DFT results

CeHgO3 in R32, neutral Hg vacancy, 30-atom cell, from the pure elements by PET-OMat-S (machine-learned potential) -> energy of formation 2.34 eV
strontium cobalt arsenide (SrCo$_2$As$_2$) in I4/mmm, neutral vacant arsenic site (VAs), 25-atom supercell, elemental reference states by r2SCAN (remark: doubtful: it includes the strain energy of another functional's geometry) -> energy of formation 3.37 eV
TiSSe, neutral Se vacancy in a sheet, 36-atom cell, from the pure elements by PET-OMat-S (machine-learned potential) -> energy of formation 1.15 eV
gallium aluminum phosphide (GaAlP$_2$) in P3m1, neutral vacant phosphorus site (VP) (next to 3 Al and 1 Ga), 36-atom supercell, elemental reference states by r2SCAN (remark: doubtful: it includes the strain energy of another functional's geometry) -> energy of formation 4.62 eV
montroydite (HgO) in Pnma, neutral Hg vacancy, 32-atom cell, Hg-rich by PET-OMAD-S+D3(BJ) (machine-learned potential) -> energy of formation 2.43 eV
nickel sulfide (NiS) in P$\bar{3}$m1, neutral vacant sulfur site (VS), Ni-rich limit, 36-atom supercell by LDA (remark: doubtful: it includes the strain energy of another functional's geometry) -> energy of formation 0.63 eV
gallium aluminum arsenide (GaAlAs$_2$) in Pmc2$_1$, neutral vacant aluminum site (VAl), 32-atom supercell, elemental reference states by PET-OMat-S (machine-learned potential) -> energy of formation 3.65 eV
magnesium cadmium zinc telluride (Mg$_2$CdZnTe$_4$) in P3m1, neutral vacant cadmium site (VCd), 32-atom supercell, elemental reference states by WC (remark: doubtful: it includes the strain energy of another functional's geometry) -> energy of formation 2.27 eV
hcp Cu, neutral vacancy (VCu), 36-atom supercell, elemental reference states by PET-MAD-S 1.6 (machine-learned potential) -> energy of formation 1.18 eV; vs measured: Cu (Fm-3m): vacancy formation energy = 1.28 eV (monovacancy)
hafnium zirconium oxide (HfZr$_3$O$_8$) in Amm2, neutral vacant oxygen site (VO) (site 1 of 6), 24-atom supercell, elemental reference states by PBEsol -> energy of formation 6.13 eV
cesium rubidium chloride (Cs$_5$RbCl$_6$) in P$\bar{3}$m1, neutral hydrogen at an interstitial site ($\mathrm{H_{i}}$), 36-atom supercell, elemental reference states by r2SCAN+D3(BJ)-ATM (remark: doubtful: it includes the strain energy of another functional's geometry) -> energy of formation 2.23 eV
Mo6PtAl in Pm-3, neutral Pt-on-Al antisite, 32-atom cell, from the pure elements by PBE -> energy of formation 0.71 eV